Computed values

## (1 0 0)-oriented orthorhombic PbTi2O5 surface [Pmmn], slab thickness = 5.6 Å
HSE12s results
calculated lowest direct bandgap: 4.174 eV

## (1 0 0)-oriented orthorhombic Ca2Cu2Ga surface [Immm], slab thickness = 4.2 Å
PBEsol results
surface energy per unit area: 0.95 J m-2

## trigonal Hf3AlCN [P-3m1], neutral Hf vacancy (next to 6 N), vs. pure elements, 48 atoms/cell
PBEsol results
defect formation enthalpy ΔH_f: 2.80 eV

## rhombohedral Fe3Ir [R-3m], neutral Fe vacancy, in the iron-rich limit, using a cell of 32 atoms
OFR2 results
remark: doubtful: it includes the strain energy of another functional's geometry
defect formation enthalpy ΔH_f: 2.05 eV

## rhombohedral CuGaSn2O6 [R3]
LDA results
mean density of states in a window of roughly ±0.4 eV centred on E_F: 0.617 states/eV per atom

## Nb4AlC3 MAX phase
vdW-DF2 results
mean density of states in a window of roughly ±0.4 eV centred on E_F: 0.332 states/eV per atom

## tetragonal CaMg2Au2 [I4/mmm]
r²SCAN+SOC results
mean density of states in a window of roughly ±0.4 eV centred on E_F: 0.406 states/eV per atom

## tetragonal W2IrRh [I4/mmm]
r²SCAN+D3(BJ) results
ΔH_f: -0.24 eV per atom

## rhombohedral V3Mn4Si [R-3m], As incorporated on the Si sublattice, sublattice concentration 1/4
r²SCAN results
remark: doubtful
mean density of states in a window of roughly ±0.4 eV centred on E_F: 0.396 states/eV per atom
spin polarization ratio near the Fermi energy: -69.67 %
net spin magnetic moment per cell: 3.317 μB
largest local spin magnetic moment μ_spin: 1.268 μB

## CoNiInSb [P21], (100) surface, 4.9 Å film
WC results
remark: doubtful: it includes the strain energy of another functional's geometry
surface energy per unit area: 1.03 J m-2

## monoclinic Tl2RuCl2Br4 [C2/m]
TM results
mean density of states in a window of roughly ±0.2 eV centred on E_F: 0.366 states/eV per atom
spin polarization ratio near the Fermi energy: -97.30 %
largest local spin magnetic moment μ_spin: 1.394 μB

## rhombohedral Y8C3NS4 [R-3m], Cl incorporated on the S sublattice (site 2 of 2), sublattice concentration 1/8
HSE06 results
mean density of states in a window of roughly ±0.4 eV centred on E_F: 0.161 states/eV per atom